DFT results

r2SCAN+rVV10 on rev-vdW-DF2 geometries gives an ordered monolayer of the carboxylic acid C3H6O2 (R-COOH → RCOO* + ½ H2, R = ethyl) on pristine (111) facet of Pt (surface density 3.75 molecules per nm², 1 in each cell) (remark: not checked against measurements) a SAM formation energy per molecule vs the unfunctionalized surface and gas-phase precursor (negative if exothermic) of -0.54 eV and a bare-surface work function Φ_0 of 5.85 eV.
optB88-vdW//rev-vdW-DF2 predicts that the deposition of HfSi2(s) from HfI4(g) and 4 SiH2Cl2(g), releasing 2 SiI2(g) and 8 HCl(g) (remark: this method missed its lab check, putting depositions too far uphill) has an electronic energy change of the reaction, ΔE of 9.76 eV, a ΔG_rxn (200 °C, each gas at 1 bar) of 6.44 eV, a ΔG_rxn (300 °C, each gas at 1 bar) of 5.80 eV and a ΔG_rxn (400 °C, each gas at 1 bar) of 5.16 eV.
rev-vdW-DF2 predicts that the reaction Ni(tmeda)(CH3)Cl* → Ni(tmeda)Cl* + CH3* on Al-terminated NiAl(100) (tmeda: tetramethylethylenediamine) (remark: this method puts whole depositions too far uphill; a bond is so stretched that an adsorbate may be little more than its pieces) has a reaction energy at infinite separation of the adsorbed species of -1.35 eV.
r2SCAN on PBEsol geometries gives randomly located oxygen interstitial defects (O_i) in trigonal intermetallic Ni2Al3 [#164] (3.0 per 100 lattice sites, begun near sites of Ni, with those atoms pushed between the sites instead) (remark: not fully relaxed) a DOS at E_F of 0.28 states/(eV atom).
PBEsol on HSE06 geometries gives a substitutional Ga impurity at the Mg site adjacent to a substitutional Na impurity at the Mg site in magnesium oxide (MgO) (charge -1, spin 1/2, about C2v symmetry, nucleus: Mg with 6 O at 2.03 to 2.12 Å, 4.31 Å from the atom with the most spin, mean of 2 alike) (remark: this charge is never the stable one) a ²⁵Mg quadrupolar coupling constant C_Q of -3.49 MHz and a Voronoi atomic spin population ρ of 0.010 electrons.
rev-vdW-DF2//r2SCAN+rVV10 predicts that the etch step (*O)3SiF + HF(g) + HF(g) → (*O)2SiF2 + *OH + HF(g) (HF breaking the Si-O back bond, with a second HF as the proton's relay; once the site has reacted with 1 HF) on clean α-quartz SiO2(0001) with siloxane-bridge termination (simulation cell of 1.44 nm²) (remark: r2SCAN+rVV10 missed its lab check on barriers; a better way to the gas may need less) has an overall activation barrier including desorption (largest uphill energy difference from any state to a later one) of 0.86 eV.
RPBE on r2SCAN+rVV10 geometries gives a shorted capacitor with a tetragonal PbTiO3 (001) ferroelectric layer (P4mm) on SrRuO3(001) with SrO termination and under Al(001) (thickness 17 cation planes, TiO2 ending, SrRuO3 (cubic perovskite) and Al (fcc) strained to fit the film, abrupt monodomain, downward polarization) (remark: not checked against measurements; an electrode reconstructed; carriers spilled into the film in r2SCAN+rVV10, so barriers and fields reflect a pinned band edge, not the interface) an out-of-plane electric field in the film (negative when opposite to the polarization) of -0.2 MV/cm.
HSE06 on r2SCAN geometries gives an In atom (bonded to 5 O; to 6 O without the defect; 2.95 Å from the defect) at interstitial H (charge -1; as a hydroxyl; nearest metals In at 2.5 Å, In at 2.6 Å, In at 2.7 Å, In at 2.9 Å and In at 3.0 Å) in glassy In2O3 (remark: such values missed their lab check, which had only other elements; a learned potential made the glass; it may ionize in a larger cell; metals trap two of the electrons, and in HSE06 such forms are almost never as stable as charge +1) a C_Q(¹¹⁵In) of 130 MHz.